- rhombohedral Ag3SbSe3 in R-3, substitutional As impurity at the Sb site (As(Sb)), 1 in 4: SCAN+rVV10 (remark: doubtful: it includes the strain energy of another functional's geometry) substitution energy 0.70 eV
- YCu2Si2 in Fmmm: HSE bulk modulus 118 GPa
- orthorhombic Pd8InSn2 in Immm: HSE (remark: doubtful: it includes the strain energy of another functional's geometry) formation energy -0.67 eV per atom
- orthorhombic Ti3MoIr2(100) surface in Cmmm, 4.4 Å film: PET-OMat-S (machine-learned potential) surface energy 2.25 J/m²